Relaxed structures from a DFT study of the ligand transfer F* + Al(CH3)3 → CH3* + AlF(CH3)2, which hands CH3 to a top Zn atom (originally bonded to 5 F) on ZnF2(110)

They can include metastable forms and reference structures, such as a clean host or a free molecule. Learned potentials proposed many of the starting structures, and made any amorphous part.

A slab (AlC3F96H9Zn48), relaxed in r2SCAN+rVV10 with the first 40 atoms held:
157
Lattice="13.2354 0 0 6.6177 12.4841 0 0 0 27.5" pbc="T T F"
F 0.038 0 6
F 6.654 0 6
F 6.655 3.121 6
F 13.273 3.121 6
F 6.655 6.242 6
F 13.272 6.242 6
F 6.656 9.364 6
F 13.272 9.363 6
F 4.474 1.561 6.997
F 11.092 1.561 6.997
F 4.474 4.682 6.997
F 11.091 4.682 6.997
F 4.474 7.803 6.997
F 11.091 7.803 6.997
F 11.091 10.924 6.997
F 17.709 10.924 6.997
Zn 6.56 1.561 7.133
Zn 13.178 1.561 7.133
Zn 6.56 4.682 7.133
Zn 13.178 4.682 7.133
Zn 6.56 7.803 7.133
Zn 13.178 7.803 7.133
Zn 6.56 10.924 7.133
Zn 13.178 10.924 7.133
F 2.024 1.561 7.246
F 8.642 1.561 7.245
F 8.642 4.682 7.246
F 15.259 4.682 7.246
F 8.642 7.803 7.246
F 15.259 7.803 7.245
F 8.642 10.924 7.246
F 15.259 10.924 7.246
Zn 3.267 0 7.311
Zn 9.885 0 7.311
Zn 3.267 3.121 7.311
Zn 9.884 3.121 7.311
Zn 9.884 6.242 7.311
Zn 16.502 6.242 7.311
Zn 9.884 9.363 7.311
Zn 16.502 9.363 7.311
F 13.08 0.002 8.544
F 6.46 3.15 8.545
F 13.085 3.135 8.549
F 6.46 9.335 8.545
F 13.085 9.35 8.549
F 13.081 12.482 8.544
F 6.471 6.242 8.571
F 13.089 6.243 8.561
F 10.017 0.001 9.25
F 10.017 12.482 9.25
F 3.406 3.161 9.269
F 9.983 3.188 9.273
F 3.412 6.243 9.288
F 9.956 6.242 9.316
F 9.983 9.297 9.274
F 16.641 9.325 9.269
F 7.928 1.541 10.384
F 1.325 1.562 10.402
F 7.929 10.943 10.384
F 14.56 10.923 10.403
Zn 3.304 1.56 10.535
Zn 9.92 1.571 10.51
Zn 6.61 3.092 10.502
Zn 13.227 3.118 10.529
F 14.554 4.698 10.499
F 14.554 7.786 10.497
Zn 6.61 9.393 10.502
Zn 13.227 9.367 10.529
Zn 9.92 10.914 10.512
Zn 16.54 10.925 10.537
Zn 13.234 0.014 10.559
F 5.288 1.534 10.594
F 11.907 1.558 10.624
Zn 3.307 4.698 10.614
F 7.901 4.705 10.594
Zn 6.601 6.243 10.565
Zn 13.218 6.243 10.561
F 7.901 7.78 10.592
Zn 16.543 7.788 10.614
F 11.907 10.926 10.625
F 18.524 10.95 10.597
Zn 13.233 12.471 10.559
F 5.317 4.695 10.741
Zn 9.92 4.725 10.695
F 11.917 4.688 10.681
F 5.317 7.79 10.742
Zn 9.92 7.76 10.693
F 11.917 7.797 10.68
F 9.827 0.003 11.83
F 3.288 3.092 11.842
F 9.799 3.063 11.823
F 9.799 9.42 11.824
F 16.523 9.392 11.843
F 9.826 12.482 11.83
F 16.513 6.243 11.928
F 9.854 6.244 12.03
F 6.676 2.933 12.484
F 13.396 3.027 12.503
F 6.68 9.55 12.484
F 13.397 9.456 12.503
F 0.133 0.015 12.568
F 13.336 6.244 12.615
F 13.37 12.47 12.568
F 6.641 6.244 12.81
Zn 6.653 4.481 13.727
F 11.277 4.546 13.665
F 11.275 7.936 13.674
Zn 6.653 8.005 13.73
Zn 3.319 0 13.786
Zn 9.937 0.001 13.786
Zn 3.367 3.103 13.804
Zn 9.965 3.108 13.785
Zn 9.964 9.377 13.786
Zn 16.603 9.381 13.807
F 4.589 1.54 13.92
F 11.196 1.531 13.888
F 8.619 4.539 13.898
Zn 13.266 4.617 13.85
F 15.318 4.584 13.87
F 4.632 4.668 13.929
Zn 16.537 6.242 13.939
F 4.632 7.815 13.931
F 8.62 7.944 13.91
Zn 13.266 7.869 13.852
F 15.319 7.901 13.878
F 17.824 10.946 13.917
F 11.196 10.954 13.885
Zn 6.663 1.492 14.044
Zn 13.275 1.568 13.995
Zn 13.275 10.919 13.992
Zn 6.664 10.994 14.041
F 8.731 1.546 14.124
F 2.129 1.558 14.113
F 8.731 10.938 14.125
F 15.364 10.927 14.114
Zn 10.008 6.242 14.184
F 6.548 3.136 15.086
F 13.183 3.154 15.094
F 13.178 9.335 15.092
F 6.545 9.352 15.086
F 13.207 0.045 15.178
F 13.553 6.244 15.214
F 13.208 12.441 15.179
F 16.19 6.23 15.856
C 10.169 6.218 16.132
H 10.81 5.393 16.453
H 10.614 7.145 16.502
H 9.194 6.097 16.609
Al 14.624 6.248 16.709
H 14.797 3.692 17.027
H 14.829 8.808 16.974
C 14.41 4.537 17.602
C 14.45 7.978 17.575
H 13.363 4.305 17.817
H 13.412 8.226 17.814
H 15.002 7.981 18.52
H 14.935 4.546 18.563

A slab (AlC3F96H9Zn48), relaxed in r2SCAN+rVV10 with the first 40 atoms held:
157
Lattice="13.2354 0 0 6.6177 12.4841 0 0 0 27.5" pbc="T T F"
F 0.038 0 6
F 6.654 0 6
F 6.655 3.121 6
F 13.273 3.121 6
F 6.655 6.242 6
F 13.272 6.242 6
F 6.656 9.364 6
F 13.272 9.363 6
F 4.474 1.561 6.997
F 11.092 1.561 6.997
F 4.474 4.682 6.997
F 11.091 4.682 6.997
F 4.474 7.803 6.997
F 11.091 7.803 6.997
F 11.091 10.924 6.997
F 17.709 10.924 6.997
Zn 6.56 1.561 7.133
Zn 13.178 1.561 7.133
Zn 6.56 4.682 7.133
Zn 13.178 4.682 7.133
Zn 6.56 7.803 7.133
Zn 13.178 7.803 7.133
Zn 6.56 10.924 7.133
Zn 13.178 10.924 7.133
F 2.024 1.561 7.246
F 8.642 1.561 7.245
F 8.642 4.682 7.246
F 15.259 4.682 7.246
F 8.642 7.803 7.246
F 15.259 7.803 7.245
F 8.642 10.924 7.246
F 15.259 10.924 7.246
Zn 3.267 0 7.311
Zn 9.885 0 7.311
Zn 3.267 3.121 7.311
Zn 9.884 3.121 7.311
Zn 9.884 6.242 7.311
Zn 16.502 6.242 7.311
Zn 9.884 9.363 7.311
Zn 16.502 9.363 7.311
F 13.083 0 8.548
F 6.453 3.146 8.538
F 6.456 9.339 8.544
F 13.084 12.472 8.542
F 13.081 3.126 8.551
F 6.47 6.245 8.568
F 13.091 6.251 8.553
F 13.086 9.362 8.554
F 3.42 3.133 9.266
F 9.98 3.183 9.265
F 3.424 6.243 9.27
F 9.951 6.264 9.316
F 9.981 9.308 9.291
F 16.641 9.354 9.269
F 10.017 12.458 9.26
F 16.61 12.475 9.256
F 7.924 1.546 10.377
F 1.323 1.571 10.421
F 14.573 4.675 10.416
F 7.925 10.944 10.417
Zn 3.297 1.557 10.546
Zn 9.921 1.565 10.503
Zn 6.604 3.093 10.495
Zn 13.232 6.232 10.539
F 14.563 7.816 10.46
Zn 6.609 9.399 10.501
F 14.552 10.898 10.469
Zn 13.228 12.476 10.531
Zn 13.233 0.017 10.562
F 5.278 1.536 10.575
F 11.909 1.562 10.635
Zn 13.224 3.125 10.554
Zn 3.308 4.679 10.568
F 7.89 4.696 10.578
Zn 6.609 6.248 10.558
F 7.896 7.797 10.604
Zn 16.545 7.802 10.557
Zn 13.221 9.352 10.551
Zn 9.923 10.902 10.564
Zn 16.535 10.922 10.567
F 18.511 10.954 10.591
F 5.305 4.701 10.723
Zn 9.919 4.725 10.674
F 11.919 4.684 10.654
F 5.305 7.793 10.719
Zn 9.924 7.783 10.741
F 11.931 7.804 10.689
F 11.927 10.907 10.68
F 3.214 0.022 11.835
F 9.809 3.051 11.797
F 16.439 12.48 11.845
F 3.278 3.126 11.871
F 16.471 6.249 11.868
F 9.82 9.43 11.892
F 16.511 9.352 11.874
F 9.849 6.225 11.995
F 6.768 0.033 12.524
F 6.593 2.935 12.477
F 13.441 3.094 12.539
F 13.498 6.204 12.513
F 6.587 9.557 12.483
F 0.102 0.031 12.567
F 13.442 9.374 12.616
F 6.573 6.25 12.761
F 11.266 4.537 13.637
F 11.277 7.854 13.567
Zn 6.631 4.501 13.701
F 8.573 4.503 13.749
Zn 6.65 7.999 13.704
Zn 3.32 0.006 13.797
Zn 9.919 0.001 13.801
Zn 3.352 3.122 13.831
Zn 9.958 3.118 13.763
Zn 16.489 6.253 13.815
F 8.586 7.897 13.788
Zn 16.613 9.365 13.827
F 11.242 11.002 13.782
F 11.187 1.534 13.888
Zn 13.225 7.764 13.86
Zn 9.957 9.347 13.924
Zn 13.266 10.966 13.866
Zn 6.66 1.531 14.041
F 4.585 1.56 13.972
Zn 13.267 1.589 13.989
F 4.609 4.737 13.972
Zn 13.238 4.665 13.964
F 4.597 7.748 13.995
F 17.794 10.944 13.969
Zn 6.666 11.003 14.043
F 2.127 1.576 14.096
F 8.726 1.554 14.113
F 15.376 4.668 14.126
F 15.337 7.861 14.128
F 15.332 10.882 14.091
F 8.714 10.976 14.072
Zn 9.997 6.249 14.163
F 13.223 3.136 15.135
F 6.531 3.173 15.083
F 13.246 6.272 15.061
F 6.52 9.339 15.063
F 13.321 12.434 15.113
F 13.189 0.054 15.171
F 13.001 9.413 15.242
F 10.406 9.187 15.821
C 9.867 5.99 16.091
H 9.452 5.009 16.338
H 10.857 6.067 16.54
H 9.228 6.752 16.542
H 11.284 12.026 16.624
Al 11.892 9.508 16.717
H 12.825 7.179 17.322
C 11.72 11.339 17.356
H 12.663 11.79 17.673
C 12.435 8.041 17.868
H 11.056 11.34 18.228
H 11.601 7.683 18.478
H 13.213 8.368 18.565

A slab (CF95H3Zn48), relaxed in r2SCAN+rVV10 with the first 40 atoms held:
147
Lattice="13.2354 0 0 6.6177 12.4841 0 0 0 27.5" pbc="T T F"
F 0.038 0 6
F 6.654 0 6
F 6.655 3.121 6
F 13.273 3.121 6
F 6.655 6.242 6
F 13.272 6.242 6
F 6.656 9.364 6
F 13.272 9.363 6
F 4.474 1.561 6.997
F 11.092 1.561 6.997
F 4.474 4.682 6.997
F 11.091 4.682 6.997
F 4.474 7.803 6.997
F 11.091 7.803 6.997
F 11.091 10.924 6.997
F 17.709 10.924 6.997
Zn 6.56 1.561 7.133
Zn 13.178 1.561 7.133
Zn 6.56 4.682 7.133
Zn 13.178 4.682 7.133
Zn 6.56 7.803 7.133
Zn 13.178 7.803 7.133
Zn 6.56 10.924 7.133
Zn 13.178 10.924 7.133
F 2.024 1.561 7.246
F 8.642 1.561 7.245
F 8.642 4.682 7.246
F 15.259 4.682 7.246
F 8.642 7.803 7.246
F 15.259 7.803 7.245
F 8.642 10.924 7.246
F 15.259 10.924 7.246
Zn 3.267 0 7.311
Zn 9.885 0 7.311
Zn 3.267 3.121 7.311
Zn 9.884 3.121 7.311
Zn 9.884 6.242 7.311
Zn 16.502 6.242 7.311
Zn 9.884 9.363 7.311
Zn 16.502 9.363 7.311
F 13.077 0.003 8.549
F 6.458 3.148 8.546
F 6.458 9.337 8.546
F 13.077 12.482 8.549
F 13.084 3.124 8.554
F 6.47 6.242 8.572
F 13.085 6.242 8.556
F 13.084 9.361 8.554
F 3.405 0.004 9.254
F 3.431 3.131 9.267
F 9.981 3.184 9.271
F 3.452 6.242 9.267
F 9.95 6.242 9.315
F 9.981 9.301 9.271
F 16.666 9.354 9.267
F 16.64 12.48 9.254
F 7.928 1.531 10.382
F 1.33 1.57 10.425
F 14.576 4.682 10.419
F 14.576 7.802 10.419
F 14.565 10.914 10.425
F 7.928 10.953 10.382
Zn 9.925 1.569 10.504
Zn 6.619 3.086 10.501
Zn 6.619 9.398 10.501
Zn 9.925 10.916 10.504
Zn 13.232 0.021 10.561
F 5.286 1.534 10.615
Zn 3.305 1.561 10.564
Zn 13.235 3.131 10.553
Zn 3.316 4.681 10.558
F 7.902 4.7 10.59
Zn 6.609 6.242 10.563
Zn 13.238 6.242 10.555
F 7.902 7.784 10.589
Zn 16.551 7.804 10.559
Zn 13.235 9.353 10.553
Zn 16.541 10.923 10.564
F 18.522 10.95 10.615
Zn 13.232 12.464 10.561
F 11.915 1.572 10.652
F 5.317 4.692 10.744
Zn 9.928 4.724 10.697
F 11.92 4.685 10.669
F 5.317 7.792 10.744
Zn 9.928 7.761 10.697
F 11.92 7.799 10.668
F 11.915 10.913 10.652
F 9.829 0.004 11.836
F 9.782 3.054 11.814
F 9.781 9.43 11.814
F 9.829 12.48 11.837
F 3.27 3.131 11.868
F 16.482 6.242 11.856
F 16.505 9.354 11.868
F 9.858 6.242 12.024
F 6.67 2.929 12.483
F 13.456 3.102 12.538
F 13.469 6.242 12.532
F 13.456 9.382 12.538
F 6.671 9.556 12.483
F 0.134 0.03 12.569
F 13.37 12.455 12.569
F 6.638 6.242 12.789
F 11.255 4.53 13.643
F 11.255 7.955 13.642
Zn 6.666 4.481 13.716
Zn 6.665 8.004 13.716
Zn 3.329 0.006 13.791
Zn 3.356 3.123 13.826
Zn 9.952 3.099 13.777
Zn 16.539 6.242 13.803
Zn 9.951 9.385 13.777
Zn 16.59 9.362 13.826
Zn 16.564 12.479 13.791
F 11.199 1.531 13.879
F 4.585 1.561 13.916
F 8.61 4.523 13.892
F 8.61 7.962 13.893
F 17.82 10.923 13.915
F 11.198 10.954 13.88
Zn 6.662 1.484 14.04
Zn 13.279 1.592 13.986
F 4.639 4.728 13.96
Zn 13.247 4.678 13.952
F 4.638 7.756 13.961
Zn 13.246 7.807 13.952
Zn 13.278 10.893 13.985
Zn 6.661 11.001 14.04
F 8.729 1.532 14.131
F 2.137 1.567 14.111
F 15.397 4.666 14.121
F 15.396 7.818 14.121
F 15.372 10.918 14.111
F 8.728 10.953 14.132
Zn 10.059 6.243 14.185
F 6.52 3.136 15.076
F 13.226 3.14 15.124
F 13.21 6.242 15.074
F 6.519 9.35 15.076
F 13.226 9.345 15.124
F 13.198 0.055 15.168
F 13.199 12.43 15.168
C 10.013 6.247 16.134
H 10.603 5.416 16.525
H 8.993 6.16 16.514
H 10.45 7.168 16.523
